MACE-MPA-0 (machine-learned potential) run on VIrAl2 in No. 225 finished: G_VRH = 77.03 GPa, VRH-averaged elastic modulus E = 200.0 GPa, single-crystal elastic constant C11 = 225.9 GPa, single-crystal elastic constant C12 = 134.7 GPa, single-crystal elastic constant C44 = 109.4 GPa, isotropic Poisson ratio (VRH) = 0.298
GGA-PBEsol run on ordered Hf0.75Ti0.25O2 in No. 71 finished: G_VRH = 102.7 GPa, VRH-averaged elastic modulus E = 266.7 GPa, mixing enthalpy with respect to P42/mnm TiO2 and P42/mnm HfO2 = 19.21 meV/atom, isotropic Poisson ratio (VRH) = 0.299, longitudinal wave speed cL in a polycrystal = 6.590 km/s, polycrystalline transverse sound velocity = 3.528 km/s
MACE-MPA-0 (machine-learned potential) run on half-Heusler TiIrAs finished: G_VRH = 42.72 GPa, VRH-averaged elastic modulus E = 119.5 GPa, single-crystal elastic constant C11 = 256.4 GPa, single-crystal elastic constant C12 = 165.0 GPa, single-crystal elastic constant C44 = 40.82 GPa, isotropic Poisson ratio (VRH) = 0.398
Stillinger-Weber (force field) run on CdZn4S3Te2 in No. 44 finished: G_VRH = 28.44 GPa, VRH-averaged elastic modulus E = 76.33 GPa, isotropic Poisson ratio (VRH) = 0.342, longitudinal wave speed cL in a polycrystal = 4.872 km/s, polycrystalline transverse sound velocity = 2.389 km/s, Debye temperature from elastic wave velocities = 276.3 K
PET-OMat-S (machine-learned potential) run on ZrAuZn2 in No. 216 finished: G_VRH = 24.11 GPa, VRH-averaged elastic modulus E = 67.52 GPa, single-crystal elastic constant C11 = 126.2 GPa, single-crystal elastic constant C12 = 106.2 GPa, single-crystal elastic constant C44 = 42.72 GPa, isotropic Poisson ratio (VRH) = 0.400
r²SCAN run on ScAgSe2 in No. 164 finished: G_VRH = 21.70 GPa, VRH-averaged elastic modulus E = 58.91 GPa, single-crystal elastic constant C11 = 113.0 GPa, single-crystal elastic constant C12 = 49.37 GPa, single-crystal elastic constant C13 = 46.85 GPa, single-crystal elastic constant C33 = 108.5 GPa
SevenNet-l3i5 (machine-learned potential) run on RuCuGa2 in No. 123 (remark: doubtful: it relaxed to a cell whose proportions differ from the given one's by over 8%) finished: G_VRH = 17.13 GPa, VRH-averaged elastic modulus E = 48.83 GPa, single-crystal elastic constant C11 = 129.4 GPa, single-crystal elastic constant C12 = 103.8 GPa, single-crystal elastic constant C13 = 98.08 GPa, single-crystal elastic constant C33 = 125.9 GPa
PET-OMAD-S (machine-learned potential) run on Li4Ba2AsP3 in Amm2 finished: G_VRH = 39.40 GPa, VRH-averaged elastic modulus E = 90.30 GPa, max. Γ phonon freq. (computed cell) = 393.2 cm^-1, mixing enthalpy with respect to I4/mmm Li2BaAs2 and I4/mmm Li2BaP2 = 4.248 meV/atom, isotropic Poisson ratio (VRH) = 0.146, longitudinal wave speed cL in a polycrystal = 4.917 km/s
MACE-MPA-0 (machine-learned potential) run on La6P5S in No. 12 finished: G_VRH = 46.31 GPa, VRH-averaged elastic modulus E = 114.6 GPa, isotropic Poisson ratio (VRH) = 0.238, longitudinal wave speed cL in a polycrystal = 5.113 km/s, polycrystalline transverse sound velocity = 2.999 km/s, Debye temperature from elastic wave velocities = 328.2 K
MACE-MPA-0 (machine-learned potential) run on NaMg2AlS4 in No. 121 finished: G_VRH = 15.60 GPa, VRH-averaged elastic modulus E = 42.18 GPa, single-crystal elastic constant C11 = 74.90 GPa, single-crystal elastic constant C12 = 38.84 GPa, single-crystal elastic constant C13 = 44.08 GPa, single-crystal elastic constant C33 = 45.30 GPa
PET-OMat-S (machine-learned potential) run on V12Cr2FeRu in I4/mmm finished: G_VRH = 52.25 GPa, VRH-averaged elastic modulus E = 144.2 GPa, max. Γ phonon freq. (computed cell) = 307.1 cm^-1, isotropic Poisson ratio (VRH) = 0.380, longitudinal wave speed cL in a polycrystal = 6.193 km/s, polycrystalline transverse sound velocity = 2.727 km/s
PET-OMat-S (machine-learned potential) run on Sc2Ag2HfZrS8 in No. 12 finished: G_VRH = 23.29 GPa, VRH-averaged elastic modulus E = 62.78 GPa, max. Γ phonon freq. (computed cell) = 349.4 cm^-1, mixing enthalpy with respect to Imma ScAgZrS4 and Imma ScAgHfS4 = -0.013 meV/atom, isotropic Poisson ratio (VRH) = 0.348, longitudinal wave speed cL in a polycrystal = 4.740 km/s
PET-OMAD-S (machine-learned potential) run on Cd4SnGe3As8 in No. 119 finished: G_VRH = 23.00 GPa, VRH-averaged elastic modulus E = 60.76 GPa, max. Γ phonon freq. (computed cell) = 252.9 cm^-1, mixing enthalpy with respect to P-4m2 CdGeAs2 and P-4m2 CdSnAs2 = 3.598 meV/atom, isotropic Poisson ratio (VRH) = 0.321, longitudinal wave speed cL in a polycrystal = 3.963 km/s
PET-OMat-S (machine-learned potential) run on FeSeS in No. 198 finished: G_VRH = 105.5 GPa, VRH-averaged elastic modulus E = 252.3 GPa, single-crystal elastic constant C11 = 330.9 GPa, single-crystal elastic constant C12 = 41.67 GPa, single-crystal elastic constant C44 = 85.32 GPa, isotropic Poisson ratio (VRH) = 0.195
PET-MAD-S 1.6 (machine-learned potential) run on InPd4BiSb2 in No. 44 finished: G_VRH = 18.90 GPa, VRH-averaged elastic modulus E = 53.19 GPa, max. Γ phonon freq. (computed cell) = 193.0 cm^-1, mixing enthalpy with respect to Imm2 InPd4Sb3 and Imm2 InPd4Bi3 = 6.068 meV/atom, isotropic Poisson ratio (VRH) = 0.407, longitudinal wave speed cL in a polycrystal = 3.507 km/s
EAM (force field) run on TaTi2WMo2 in No. 123 finished: G_VRH = 90.37 GPa, VRH-averaged elastic modulus E = 238.1 GPa, single-crystal elastic constant C11 = 311.3 GPa, single-crystal elastic constant C12 = 172.4 GPa, single-crystal elastic constant C13 = 170.6 GPa, single-crystal elastic constant C33 = 305.6 GPa
PET-OMAD-S (machine-learned potential) run on Sr3CaN2H2 in No. 166 finished: G_VRH = 32.93 GPa, VRH-averaged elastic modulus E = 79.61 GPa, max. Γ phonon freq. (computed cell) = 790.3 cm^-1, mixing enthalpy with respect to Fd-3m Sr2NH and Fd-3m Ca2NH = 13.50 meV/atom, isotropic Poisson ratio (VRH) = 0.209, longitudinal wave speed cL in a polycrystal = 4.857 km/s
PET-OMat-S (machine-learned potential) run on Ba5Zn3Cd3 in No. 187 finished: G_VRH = 7.04 GPa, VRH-averaged elastic modulus E = 18.79 GPa, single-crystal elastic constant C11 = 27.25 GPa, single-crystal elastic constant C12 = 14.55 GPa, single-crystal elastic constant C13 = 12.08 GPa, single-crystal elastic constant C33 = 40.34 GPa
PET-OMat-S (machine-learned potential) run on Pd3Au2AgSn6 in No. 12 finished: G_VRH = 13.17 GPa, VRH-averaged elastic modulus E = 37.33 GPa, isotropic Poisson ratio (VRH) = 0.417, longitudinal wave speed cL in a polycrystal = 3.113 km/s, polycrystalline transverse sound velocity = 1.176 km/s, Debye temperature from elastic wave velocities = 141.2 K
DFT-LDA run on Y2Se2Te in Immm finished: G_VRH = 26.24 GPa, VRH-averaged elastic modulus E = 66.07 GPa, isotropic Poisson ratio (VRH) = 0.259, longitudinal wave speed cL in a polycrystal = 3.941 km/s, polycrystalline transverse sound velocity = 2.248 km/s, Debye temperature from elastic wave velocities = 240.3 K
MACE-MPA-0 (machine-learned potential) run on MgScIr4Ga2 in P4/mmm finished: G_VRH = 83.28 GPa, VRH-averaged elastic modulus E = 220.2 GPa, single-crystal elastic constant C11 = 330.1 GPa, single-crystal elastic constant C12 = 120.8 GPa, single-crystal elastic constant C13 = 168.2 GPa, single-crystal elastic constant C33 = 280.9 GPa
SevenNet-0 (machine-learned potential) run on Nb7Rh6 in No. 166 finished: G_VRH = 34.06 GPa, VRH-averaged elastic modulus E = 96.70 GPa, single-crystal elastic constant C11 = 242.6 GPa, single-crystal elastic constant C12 = 160.1 GPa, single-crystal elastic constant C13 = 180.3 GPa, single-crystal elastic constant C33 = 304.1 GPa
MACE-MPA-0 (machine-learned potential) run on Sc2Pd8Zn2In3Ga in Immm (remark: doubtful: it relaxed to a cell whose proportions differ from the given one's by over 8%) finished: G_VRH = 28.51 GPa, VRH-averaged elastic modulus E = 78.73 GPa, max. Γ phonon freq. (computed cell) = 216.6 cm^-1, mixing enthalpy with respect to Immm ScPd4ZnGa2 and Immm ScPd4ZnIn2 = 2.153 meV/atom, isotropic Poisson ratio (VRH) = 0.381, longitudinal wave speed cL in a polycrystal = 3.998 km/s
GGA-PBEsol run on Rb3Tl3Cl2Br4 in No. 8 finished: G_VRH = 7.40 GPa, VRH-averaged elastic modulus E = 19.51 GPa, max. Γ phonon freq. (computed cell) = 141.0 cm^-1, mixing enthalpy with respect to P-3m1 Tl3ClBr2 and P-3m1 Rb3ClBr2 = -2.253 meV/atom, isotropic Poisson ratio (VRH) = 0.319, longitudinal wave speed cL in a polycrystal = 2.395 km/s
rigid-ion Morse (force field) run on Mg4ZnNi3O8 in No. 187 finished: G_VRH = 44.06 GPa, VRH-averaged elastic modulus E = 120.1 GPa, max. Γ phonon freq. (computed cell) = 648.9 cm^-1, isotropic Poisson ratio (VRH) = 0.363, longitudinal wave speed cL in a polycrystal = 6.855 km/s, polycrystalline transverse sound velocity = 3.177 km/s
GGA-PBEsol run on RbNaMg2Bi2 in No. 99 finished: G_VRH = 9.86 GPa, VRH-averaged elastic modulus E = 24.79 GPa, single-crystal elastic constant C11 = 50.60 GPa, single-crystal elastic constant C12 = 6.12 GPa, single-crystal elastic constant C13 = 10.64 GPa, single-crystal elastic constant C33 = 16.23 GPa
PET-OMat-S (machine-learned potential) run on TaVGe in No. 74 finished: G_VRH = 77.03 GPa, VRH-averaged elastic modulus E = 203.0 GPa, isotropic Poisson ratio (VRH) = 0.318, longitudinal wave speed cL in a polycrystal = 5.120 km/s, polycrystalline transverse sound velocity = 2.647 km/s, Debye temperature from elastic wave velocities = 355.1 K
SevenNet-l3i5 (machine-learned potential) run on WPt6Cu5 in No. 65 finished: G_VRH = 58.70 GPa, VRH-averaged elastic modulus E = 159.8 GPa, isotropic Poisson ratio (VRH) = 0.361, longitudinal wave speed cL in a polycrystal = 4.073 km/s, polycrystalline transverse sound velocity = 1.900 km/s, Debye temperature from elastic wave velocities = 262.9 K
MACE-MPA-0 (machine-learned potential) run on CaCu3O4 in Cmmm finished: G_VRH = 42.58 GPa, VRH-averaged elastic modulus E = 111.3 GPa, isotropic Poisson ratio (VRH) = 0.307
GGA-PBEsol run on Hf2MoO6 in No. 12 finished: G_VRH = 106.4 GPa, VRH-averaged elastic modulus E = 278.1 GPa, isotropic Poisson ratio (VRH) = 0.306
PET-OMAD-S (machine-learned potential) run on Sr2Au3Al in No. 25 finished: G_VRH = 19.69 GPa, VRH-averaged elastic modulus E = 52.53 GPa, isotropic Poisson ratio (VRH) = 0.334, longitudinal wave speed cL in a polycrystal = 2.980 km/s, polycrystalline transverse sound velocity = 1.488 km/s, Debye temperature from elastic wave velocities = 170.7 K
PET-OMat-S (machine-learned potential) run on Fe2Pd2Ni5 in No. 12 finished: G_VRH = 73.71 GPa, VRH-averaged elastic modulus E = 193.9 GPa, max. Γ phonon freq. (computed cell) = 258.1 cm^-1, isotropic Poisson ratio (VRH) = 0.316, longitudinal wave speed cL in a polycrystal = 5.393 km/s, polycrystalline transverse sound velocity = 2.799 km/s